DFT results

compound & space group & functional & result & measured \\
\hline
Na₃Se₄ & P6̄m2, #187 & r²SCAN+rVV10 & density 3.40 g/cc; E_coh 2.80 eV/atom; total density of states (TDOS) at EF 0.253 per eV per atom & - \\
Se₂TeZr₃ & P6̄m2, #187 & r2SCAN & density 7.22 g/cc; energy relative to the most stable decomposition products 22 meV per atom; E_coh 5.43 eV/atom; total density of states (TDOS) at EF 0.10 per eV per atom & - \\
ordered Mg₀.₅Zn₀.₅O & R3̄m, #166 & r2SCAN & density 5.31 g/cc; energy relative to the most stable decomposition products 50 meV per atom; E_coh 4.47 eV/atom & - \\
Bi₁₂O₂₆STe₆Y₂ & Fmm2, #42 & r²SCAN+rVV10 & density 8.05 g/cc; energy relative to the most stable decomposition products 37 meV per atom; E_coh 4.30 eV/atom & - \\
H₃Mg₃NO₈Zn & P2₁, #4 & r²SCAN+rVV10 & density 3.12 g/cc; energy relative to the most stable decomposition products 31 meV per atom; E_coh 4.35 eV/atom & - \\
Y2ThRu6 & C2/c & PBEsol & density 10.69 g/cc; total density of states (TDOS) at EF 0.97 per eV per atom & - \\
Sr2Ga2O5 & Pbca & r2SCAN & density 5.08 g/cc; energy relative to the most stable decomposition products -1 meV per atom; E_coh 5.20 eV/atom & - \\
MgNb₆O₁₆ & P1, #1 & PBEsol & density 5.11 g/cc; energy relative to the most stable decomposition products 58 meV per atom & - \\
Cr₃Ge₂V₃ & Ia3̄d, #230 & r2SCAN & density 7.46 g/cc; energy relative to the most stable decomposition products 32 meV per atom; E_coh 4.25 eV/atom; total density of states (TDOS) at EF 0.39 per eV per atom & - \\
BaLaO₁₃Si₃Y₃ & P3̄, #147 & r2SCAN & density 5.00 g/cc; energy relative to the most stable decomposition products 18 meV per atom; E_coh 6.83 eV/atom & - \\
trigonal Ge₂Sb₂Te₅ & - & rev-vdW-DF2 & density 6.31 g/cc; energy relative to the most stable decomposition products 4 meV per atom & density = 6.441 g/cm³ (trigonal, X-ray density) \\
NaBaCu2Sb2 & P-3m1 & r²SCAN+rVV10 & density 5.71 g/cc; energy relative to the most stable decomposition products 67 meV per atom; E_coh 3.38 eV/atom; total density of states (TDOS) at EF 0.37 per eV per atom & - \\